DFT results

Within HSE06, the (010) face of N₆OP₄ (Pnnm) (slab thickness = 10.3 Å) is found to have an E_surf of 1.18 J/m2. The (010) face of CoPSc (Pnma) (slab thickness = 9.3 Å) was studied in PBEsol, where its E_surf equals 2.30 J/m2. Within HSE06, the (11-20) surface of KCaBr3 (R-3) (7.6 Å film) is found to have an E_surf of 0.18 J/m2. Within r2SCAN+D3(BJ)-ATM, the (110) face of N₅Ti₆ (C2/m) (slab thickness = 8.5 Å) is found to have an E_surf of 2.95 J/m2. Within PBEsol, the (100) face of H₂PdZr₂ (I4/mmm) (slab thickness = 6.3 Å) is found to have an E_surf of 1.94 J/m2. The (110) face of HHfN (F4̄3m) (slab thickness = 5.2 Å) was studied in PBEsol, where its E_surf equals 1.73 J/m2. Within r2SCAN, the (100) face of P₄Pd₂Sr (I4/mmm) (slab thickness = 3.4 Å) is found to have an E_surf of 0.79 J/m2. Within r2SCAN+SOC, the (100) face of BaGa₂IrPt (P4/nmm) (slab thickness = 8.7 Å) is found to have an E_surf of 1.05 J/m2. Within SCAN+rVV10, the (110) face of O₄SnZn₂ (Cmmm) (slab thickness = 14.4 Å) (remark: doubtful: it includes the strain energy of another functional's geometry) is found to have an E_surf of 0.73 J/m2. The (110) face of Ag₅Zr₃ (P4/mmm) (slab thickness = 7.1 Å) was studied in EAM (force field), where its E_surf equals 1.14 J/m2. Within PET-OMAD-S (machine-learned potential), the (100) face of Nb₇Ti (I4/mmm) (slab thickness = 6.9 Å) is found to have an E_surf of 2.04 J/m2. Within r2SCAN, the (100) face of GaO₄Ta (Pna2₁) (slab thickness = 8.4 Å) is found to have an E_surf of 1.23 J/m2. The (010) face of AsCsZn (C2/m) (slab thickness = 6.3 Å) was studied in r2SCAN, where its E_surf equals 0.44 J/m2. The (100) surface of DyNi2Si2 (I4/mmm) (3.9 Å film) was studied in r2SCAN (remark: doubtful: the cell isn't fully relaxed), where its E_surf equals 1.78 J/m2. Within HSE06, the (001) face of CsSe₃Te (P2₁/c) (slab thickness = 19.6 Å) is found to have an E_surf of 0.14 J/m2. Within PBEsol, the (100) face of Fe₃Ir (Pmmn) (slab thickness = 8.0 Å) (remark: doubtful) is found to have an E_surf of 2.83 J/m2. The (111) surface of L12 YPd3 (Pm-3m) (7.0 Å film) was studied in PET-OMAD-S (machine-learned potential), where its E_surf equals 1.43 J/m2. The (100) face of Ge₂Ti₃ (P4/mbm) (slab thickness = 6.7 Å) was studied in WC (remark: doubtful: it includes the strain energy of another functional's geometry), where its E_surf equals 2.51 J/m2. The (112̄0) face of Co₆FePd (P3m1) (slab thickness = 3.8 Å) was studied in PET-OMat-S (machine-learned potential), where its E_surf equals 2.25 J/m2. The (010) face of CoTa (Cmcm) (slab thickness = 12.4 Å) was studied in r2SCAN, where its E_surf equals 2.96 J/m2. The (100) face of AlIn₅ (Cmmm) (slab thickness = 10.1 Å) was studied in HSE06 (remark: doubtful: it includes the strain energy of another functional's geometry), where its E_surf equals 0.33 J/m2. Within PET-OMat-S (machine-learned potential), the (100) face of B₂Ta₂W (P4/mbm) (slab thickness = 15.2 Å) is found to have an E_surf of 3.51 J/m2. Within rev-vdW-DF2, the (001) face of B1 CTa (slab thickness = 8.9 Å) (remark: doubtful: it includes the strain energy of another functional's geometry) is found to have an E_surf of 1.98 J/m2. When CTa (phase not stated) is measured, the mean surface energy is 1.29 J/m² (1373 K). The (112̄0) face of Ge₄Pd₃ (R3̄m) (slab thickness = 7.9 Å) was studied in r2SCAN, where its E_surf equals 0.97 J/m2.